r²SCAN+rVV10 gives monoclinic Au2InTe3 (Cc) a formation energy of -0.1 eV/atom.
DFT-r2SCAN predicts that monoclinic La6Rh2C (P21/c) has a formation energy of -0.5 eV/atom.
r²SCAN+rVV10 predicts that triclinic C10H13NO6 (P1) has a formation energy of -0.5 eV/atom.
DFT-r2SCAN predicts that orthorhombic VPd4Pt3 (Immm) has a formation energy of -0.3 eV/atom.
DFT-r2SCAN gives Ni9Cu2Ga (P4/mmm) a formation energy of -0.1 eV/atom.
r²SCAN+rVV10 gives monoclinic C3H4N4O (P21/c) a formation energy of -0.3 eV/atom.
DFT-r2SCAN gives rhombohedral CaZr4S8 (R-3m) a formation energy of -1.9 eV/atom.
r²SCAN+rVV10 gives triclinic C9H9CuNO2S (P-1) a formation energy of -0.1 eV/atom.
DFT-r2SCAN predicts that Y2ScMg (P4/mmm) has a formation energy of 0.0 eV/atom.
r²SCAN+rVV10 predicts that monoclinic Sb3Te2S8 (C2/m) has a formation energy of -0.1 eV/atom.
r²SCAN+U gives triclinic CoMoO3(SeO3)·H2O (P-1) a formation energy of -1.4 eV/atom.
r²SCAN+rVV10 gives monoclinic La4As2TeSe (P2/m) a formation energy of -2.0 eV/atom.
r²SCAN+rVV10 gives monoclinic C8H8ClNO (Cc) a formation energy of -0.2 eV/atom.
DFT-r2SCAN gives monoclinic Rb2ZnPd3F12 (C2/m) a formation energy of -2.0 eV/atom.
r²SCAN+rVV10 predicts that monoclinic Tl3NpS3 (P21/m) has a formation energy of -1.0 eV/atom.
DFT-r2SCAN predicts that triclinic CuAuF5 (P-1) has a formation energy of -1.5 eV/atom.
r²SCAN+rVV10 predicts that tetragonal Tl2TeBr6 (P4/mnc) has a formation energy of -0.7 eV/atom.
DFT-r2SCAN gives triclinic K3Ag2HP4O14 (P-1) a formation energy of -2.0 eV/atom.
DFT-r2SCAN predicts that orthorhombic Zr6PtC4 (Cmcm) has a formation energy of -1.0 eV/atom.
DFT-r2SCAN predicts that tetragonal Ca4AsNSe (I4mm) has a formation energy of -1.6 eV/atom.
r²SCAN+rVV10 predicts that cubic Rb2LiInBr6 (Fm-3m) has a formation energy of -1.6 eV/atom.
r²SCAN+U gives tetragonal LiCuNiF6 (P42nm) a formation energy of -2.2 eV/atom.
r²SCAN+U gives Ca3TbTi4O12 (Pm) a formation energy of -3.5 eV/atom.
r²SCAN+rVV10 gives rhombohedral Na2PbNp3S8 (R3m) a formation energy of -1.5 eV/atom.